RbAu2In2 (space group C2/m) was studied in r2SCAN, where its interband imaginary permittivity ε″ at 0.5 eV equals 37, its interband imaginary permittivity ε″ at 0.75 eV equals 39, its interband imaginary permittivity ε″ at 1 eV equals 42, its interband imaginary permittivity ε″ at 1.25 eV equals 25, its interband imaginary permittivity ε″ at 1.5 eV equals 20 and its interband imaginary permittivity ε″ at 2 eV equals 10.
Sr2Pd4GaSi3 (space group P-4m2) was studied in r2SCAN, where its interband imaginary permittivity ε″ at 0.5 eV equals 84, its interband imaginary permittivity ε″ at 0.75 eV equals 52, its interband imaginary permittivity ε″ at 1 eV equals 36, its interband imaginary permittivity ε″ at 1.25 eV equals 22, its interband imaginary permittivity ε″ at 1.5 eV equals 17 and its interband imaginary permittivity ε″ at 2 eV equals 12.
Within r2SCAN, Sr2NiSi2 (space group C2/m) is found to have an interband imaginary permittivity ε″ at 0.5 eV of 33, an interband imaginary permittivity ε″ at 0.75 eV of 17, an interband imaginary permittivity ε″ at 1 eV of 13, an interband imaginary permittivity ε″ at 1.25 eV of 11, an interband imaginary permittivity ε″ at 1.5 eV of 11 and an interband imaginary permittivity ε″ at 2 eV of 10.
Ti8CN4 (space group P-4m2) was studied in r2SCAN, where its interband imaginary permittivity ε″ at 0.5 eV equals 59, its interband imaginary permittivity ε″ at 0.75 eV equals 43, its interband imaginary permittivity ε″ at 1 eV equals 38, its interband imaginary permittivity ε″ at 1.25 eV equals 34, its interband imaginary permittivity ε″ at 1.5 eV equals 26 and its interband imaginary permittivity ε″ at 2 eV equals 18.